Computed values

Q: What does DFT-PBE give for In3Ga3Al2N8 (Pm)?
A: The D_calc is 5.790 g/cc, the avg. NN distance rNN is 1.971 angstrom, the lattice constant a is 5.409 angstrom, the unit-cell edge length b is 3.306 angstrom, the c-axis length is 11.54 angstrom and the β (conventional cell) is 90.07 deg.

Q: What does DFT-PBEsol give for the (11-20) surface of Mg4TeSe3 (R3m) (10.8 Å film)?
A: The EA is 3.5 eV.

When the (110) surface of InSb (F-43m) is measured, the electron affinity is 4.59 eV (single crystal, (110) face, photoelectric threshold minus gap).
Q: What does r2SCAN+rVV10 give for the zinc-blende InSb(110) surface (9.2 Å thick)?
A: The EA is 3.8 eV.

Q: What does DFT-PBEsol give for AgO3RbTi (C2/c, No. 15)?
A: The electron band mass is 0.66 m₀.

Q: What does DFT-PBEsol give for a neutral antimony vacancy (site 2 of 3) in a sheet of GaSb3Se4Te2 (simulation box of 20 atoms) (remark: doubtful)?
A: The WF is 5.3 eV.

Task: estimate the PET-OMat-S+D3(BJ) (machine-learned potential) result for a neutral Al-on-Sb antisite in In3AlP3Sb (Amm2) (32-atom cell, from the pure elements).
Answer: defect formation energy 2.2 eV

Task: estimate the mBJ result for half-Heusler LuNiSb.
Answer: calculated largest Eg near the Fermi energy 0.210 eV and calculated occupied-unoccupied gap 0.210 eV

Q: What does DFT (LDA) give for the (11-20) surface of wurtzite AlP (P63mc) (9.7 Å film)?
A: The EA is 3.9 eV.